| Formula | Symmetry | Case | Functional | Result |
|---|---|---|---|---|
| NaCuH₂Te₂ | Pccm, orthorhombic | - | GGA-PBE | hole effective mass (harmonic mean over directions) 0.654 m0 |
| Ge₄S₃Se₅ | C2, monoclinic | +2% biaxial strain in the (001) plane, other dimensions held | optB88-vdW | hole effective mass (harmonic mean over directions) 1.712 m0; strain energy Es 4.190 meV/atom; mean in-plane stress σ∥ (positive = tensile) 1.198 GPa |